{"compound": "YCoSn", "space_group": "Pnma", "system": "(1 0 0)-oriented surface, Y termination above Co", "method": "r²SCAN", "tensile surface stress averaged over directions [N/m]": 1.0}
{"compound": "Y4TiSi2O9F6", "space_group": "Cmcm", "system": "neutral Ti vacancy, Ti-rich", "method": "r²SCAN", "change of net moment [μB]": 0.0}
{"compound": "Ge", "system": "Br migration by the interstitial mechanism, diamond-cubic, charge +1", "method": "r²SCAN", "remark": "not checked against measurements", "migration barrier (in all three dimensions) [eV]": 1.66}
{"compound": "orthorhombic LaBO3", "system": "(0 0 1)-oriented surface, O termination above La, from the bulk band edges", "method": "r²SCAN", "electron affinity [eV]": 0.14}
{"compound": "GaSb", "system": "migration of the Zn interstitial, net charge 0", "method": "r²SCAN", "remark": "At the lowest form or the saddle a carrier is only weakly bound, and spreads over much of the supercell", "migration barrier (in all three dimensions) [eV]": 1.33}
{"compound": "AgSbF6", "space_group": "Ia-3", "system": "F-site vacancy, in the growth that favours it most", "method": "r2SCAN with HSE06 band edges", "formation energy with Fermi level at valence band top (charge +1) [eV]": -0.22, "formation energy with Fermi level at valence band top (charge 0) [eV]": 1.40, "formation energy with Fermi level at valence band top (charge -1) [eV]": 3.53}
{"compound": "CdZn3Se4", "space_group": "P-4m2", "system": "(114) surface, ending in CdZn3Se4 over CdZn3Se4, from the bulk band edges", "method": "HSE06", "ionization energy [eV]": 6.24}
{"compound": "triclinic BiNiO3", "system": "(1 1 2)-oriented surface, O termination above O and 2 O, from the bulk band edges", "method": "r2SCAN+U", "ionization energy [eV]": 6.38}